First-principles data

Task: estimate the r²SCAN+D3(BJ) result for the As_Mo defect in ZrMo2O8 (space group P-3m1, No. 164) (dopant: As, 16.7%).
Answer: lattice constant a 5.858 Å, lattice constant c 5.764 Å, mean distance from the doped site to its 4 nearest neighbours 1.678 Å and change in volume per atom -1.776 %

Task: estimate the DFT (r2SCAN) result for a neutral S vacancy (site 2 of 6) in Hg5ZnS6 (space group P3m1) (36-atom cell).
Answer: mean outward shift of the defect site's first shell of neighbours -0.192 Å and largest shift of a host atom 0.937 Å

Task: estimate the DFT (PBEsol) result for YScSe2 (space group R3m).
Answer: lowest optical phonon at the zone centre (negative if imaginary) 146.6 cm⁻¹

Q: What does SOGGA give for a sheet of Mo2STe3 (remark: doubtful)?
A: The ionization potential is 5.19 eV.

Q: What does BLYP give for Co2Pt2Cu (space group Imm2)?
A: The net magnetic moment is 0.80 μB per atom.

Task: estimate the HSE06+D3(BJ) result for the Nb_Hf defect (6-fold site) in Hf2TaS5Te (space group P3m1, No. 156) (1 out of 8).
Answer: density of states within about 0.4 eV of the Fermi level 0.326 states/eV per atom

Task: estimate the DFT (LDA) result for Ba3Mg2Cd2Au4 (space group Imm2, No. 44).
Answer: density of states within about 0.4 eV of the Fermi level 0.519 states/eV per atom

Task: estimate the M05-2X result for the neutral V_Li defect in Li2TiF6 (space group P-31m, No. 162) (supercell of 27 atoms).
Answer: computed widest gap near the Fermi level 7.670 eV, computed gap between filled and empty levels 0.000 eV, net spin moment of the cell 1 μB and largest spin moment on one atom 0.175 μB

Task: estimate the HSEsol+SOC result for the Mg_Zn defect (site 2 of 3) in Ca5Zn3 (space group Fmmm, No. 69) (1 out of 12).
Answer: density of states within about 0.4 eV of the Fermi level 0.674 states/eV per atom

Task: estimate the MACE-MPA-0 (machine-learned potential) result for the neutral P_Al defect (site 2 of 3) in In3Al3PAs5 (space group R3, No. 146) (24-site supercell, all Δμ = 0 relative to the elemental phases).
Answer: formation energy 2.16 eV

Q: What does DFT (PBEsol) give for Hf2Ta3Si4 (space group P2_1/c, No. 14)?
A: The elastic Debye temperature is 420.9 K.

Task: estimate the DFT (r2SCAN) result for the Al_Pt defect (next to 9 Cu and 3 Pt) in PtCu (space group Pmc2_1, No. 26) (1 out of 12).
Answer: substitution energy -1.26 eV

Task: estimate the DFT (r2SCAN) result for a (100)-oriented Ni3Fe surface (space group P4/nmm, No. 129) (film thickness 6.1 Å).
Answer: net magnetic moment 1.30 μB per atom

Task: estimate the LDA+U result for BaSrCrNbO6 (space group F-43m, No. 216) (remark: not the ground state; doubtful: the cell and its end members may not have kept one structure).
Answer: energy of mixing from Ba2CrNbO6 and Sr2CrNbO6 in the Fm-3m structure 6.429 meV/atom

Q: What does r²SCAN+SOC give for a (101)-oriented PdTl2 surface (space group I4/mcm, No. 140) (film thickness 4.4 Å) (remark: doubtful: it includes the strain energy of another functional's geometry)?
A: The surface energy is 0.57 J/m².

Q: What does DFT (PBEsol) give for a (10-11)-oriented LiCo6Ge6 surface (space group P6/mmm, No. 191) (film thickness 7.5 Å)?
A: The surface energy is 1.84 J/m².

Q: What does DFT (r2SCAN) give for the Al_Ge defect (site 5 of 5) in ordered Ge2.5Si1.5C3 (space group Cm, No. 8) (1 out of 20)?
A: The density of states within about 0.4 eV of the Fermi level is 0.036 states/eV per atom.

Task: estimate the DFT (PBEsol) result for the (110) surface of MgZr (space group P4/nmm) (10.8 Å film).
Answer: density of states within about 0.2 eV of the Fermi level 1.084 states/eV per atom

Task: estimate the DFT (r2SCAN) result for Au16Al7Ge (space group Cmmm, No. 65) (intermediate defect pair).
Answer: shortest distance between the two Ge atoms 4.769 Å

Task: estimate the DFT (r2SCAN) result for Ni2In3 (space group P-3m1, No. 164).
Answer: lattice constant a 4.377 Å and lattice constant c 5.303 Å
When it is measured, a = 4.39, c = 5.3 Å (δ', D5_13).

Task: estimate the DD-r²SCANH result for Al5N3O3 (space group Pmm2).
Answer: computed widest gap near the Fermi level 6.647 eV and computed gap between filled and empty levels 6.647 eV

Q: What does CAM-B3LYP give for CdHg2Te3 (space group Pmm2)?
A: The computed widest gap near the Fermi level is 2.655 eV and the computed gap between filled and empty levels is 2.655 eV.

Q: What does HISS give for Ba2SrFeSn2O9 (space group P3m1, No. 156)?
A: The net magnetic moment is 0.27 μB per atom.

Task: estimate the hybrid DFT (HSE06) result for the neutral V_C defect (site 2 of 2) in Nb5TiC6 (space group C2/m, No. 12) (supercell of 36 atoms).
Answer: density of states within about 0.4 eV of the Fermi level 0.272 states/eV per atom

Task: estimate the r²SCAN+SOC result for the (100) surface of Cu8Sb (space group I4/mmm) (7.8 Å film) (remark: doubtful).
Answer: work function 4.29 eV

Q: What does vdW-DF2 give for a (100) film of HfAgZn (about 8 Å thick (on the ordered crystal's own axes))?
A: The work function is 4.24 eV.

Task: estimate the r²SCAN+D3(BJ)-ATM result for a (100)-oriented Ba6PdAg5 surface (space group Cmmm, No. 65) (film thickness 8.4 Å).
Answer: density of states within about 0.2 eV of the Fermi level 0.841 states/eV per atom

Task: estimate the DFT (r2SCAN) result for Zr6C3N2 (space group C2/m, No. 12).
Answer: lattice constant a 5.736 Å, lattice constant b 9.912 Å and lattice constant c 5.700 Å

Q: What does r²SCAN+D3(BJ)-ATM give for TiMoN (space group P4/nmm)?
A: The volume is 11.7 Å³ per atom.

Task: estimate the PBEsol+DMFT result for a (001)-cut slab of Fe2Ir5Ni2 (~11 Å thick, indexed on the ordered crystal's axes) (remark: not the ground state).
Answer: largest lasting moment of a d shell in the paramagnet 2.494 μB and largest instantaneous moment of a d shell 2.757 μB

Task: estimate the MS0 result for a nanosheet of NbS2Br2.
Answer: electron affinity 3.84 eV

Task: estimate the DFT (r2SCAN) result for the neutral V_Sb defect (site 2 of 3) in Sr2CaPd3Sb4 (space group P-4m2, No. 115) (supercell of 30 atoms).
Answer: density of states within about 0.4 eV of the Fermi level 0.403 states/eV per atom